Calculated properties

- AuI(001) deposited on YN(100): r2SCAN+rVV10 with HSE06 band edges valence offset (film less substrate) -0.581 eV, conduction offset (film less substrate) 0.457 eV
- ZrSe3(101) deposited on BaNb2O6(021): r2SCAN+rVV10 with HSE06 band edges valence offset (film less substrate) 3.30 eV, conduction offset (film less substrate) -0.0972 eV
- HfO2(001) [Pbca] deposited on Cs2ZrCl6(100), coincidence cell 2: r2SCAN+rVV10 with HSE06 band edges valence offset (film less substrate) -2.11 eV, conduction offset (film less substrate) -1.03 eV
- P3121 Se(10-10) on P-4m2 InGaSb2(100) [zincblende (110)]: r2SCAN+rVV10 with HSE06 band edges valence offset (film less substrate) -0.736 eV, conduction offset (film less substrate) 0.727 eV